Calculated properties

When Ga2AlN3 in I-4m2 (at 5 GPa) is calculated with PBEsol, the lowest optical phonon at the zone centre (negative if imaginary) is 175.0 cm⁻¹, the mean lattice thermal conductivity at 300 K is 133.9 W/(m K), the lattice thermal conductivity across the c axis at 300 K is 151.9 W/(m K) and the mean lattice thermal conductivity at 300 K with a single isotope of each element is 147.8 W/(m K).